DFT results

- Cu5Zn4Al in P4/mmm, start: r²SCAN: G0W0@r2SCAN τ_e at 2 eV (G₀W₀) 24.3 fs, G0W0 electron inelastic mean free path at 2 eV 22.5 nm, G0W0 hole lifetime at 2 eV 16.0 fs, G0W0 hole inelastic mean free path at 2 eV 9.1 nm, G0W0 electron inelastic mean free path at 5 eV 5.2 nm
- trigonal Fe₃Co₂Al in P3̄m1: r²SCAN average volume per atom 12 Å³ per atom
- monoclinic TiTa₃ in C2/m: r²SCAN formation energy with respect to competing phases 46 meV/atom, N(E_F) 1.26 per eV per atom
- hexagonal V₃MoN₄ in P6̄m2, (213̄1) surface plane: r²SCAN E_surf 3.1 J/m2